## baddeleyite-type HfO$_2$, tantalum-on-hafnium substitution complexed with a lanthanum-on-hafnium substitution, charge -1, spin 1/2, about C1 symmetry, nucleus: O with 3 Hf at 2.07 to 2.34 Å, 1 Ta at 2.25 Å and 1 O at 2.38 Å, 2.25 Å from the atom with the most spin
DD-PBE0 on HSE06 geometries results
remark: the sign means little, as η is near 1
¹⁷O quadrupole coupling constant: 1.38 MHz

## monoclinic ZrO$_2$, strontium-on-zirconium substitution complexed with a carbon-on-oxygen substitution, charge -1, spin 1/2, on the O site with 3 Zr at a mean 2.09 Å, about C1 symmetry, nucleus: O with 3 Zr at 2.07 to 2.10 Å, 2.76 Å from the atom with the most spin
DD-PBE0 on HSE06 geometries results
remark: the sign means little, as η is near 1
¹⁷O quadrupole coupling constant: -0.88 MHz

## α-quartz SiO2 (P3221), interstitial K, charge 0, spin 1/2, about C1 symmetry, nucleus: O with 2 Si at 1.60 to 1.61 Å, 3.59 Å from the atom with the most spin, mean of 2 alike
r2SCAN on HSE06 geometries results
remark: this charge is never the stable one
¹⁷O quadrupole coupling constant: -5.27 MHz
local spin population from Voronoi analysis: 0.031 electrons

## ZrHfO$_4$ (Pc), titanium-on-hafnium substitution complexed with a nitrogen-on-oxygen substitution, polar orthorhombic phase, Hf and Zr in alternate (001) planes, charge 0, spin 1/2, on the O site with 2 Hf and 1 Zr at a mean 2.11 Å, about C1 symmetry, nucleus: O with 1 Hf at 2.05 Å, 1 Ti at 2.07 Å and 1 Zr at 2.16 Å, 2.62 Å from the atom with the most spin
HSE06 results
remark: this charge is never the stable one; the sign means little, as η is near 1
¹⁷O quadrupole coupling constant: 1.73 MHz
EFG asymmetry (V$_{xx}$ − V$_{yy}$)/V$_{zz}$: 0.93